Task: estimate the HSE result for AlSnTi₂ (space group I4̄m2).
Answer: theoretical band gap 0.00 eV